Simulation summary

According to LDA, orthorhombic Ta2O5 [Pmmn, orthorhombic] has a total energy with respect to the Pmm2 structure of -16.06 meV/atom.
According to PBE, tetragonal TiZrPb2O6 [P4mm, tetragonal] (remark: doubtful: it includes the strain energy of another functional's geometry) has a total energy with respect to the Pmm2 structure of -6.83 meV/atom.
At the PBEsol level, cubic Al3Ir [Pm-3m, cubic] (remark: doubtful) shows a total energy with respect to the Pmm2 structure of -34.76 meV/atom.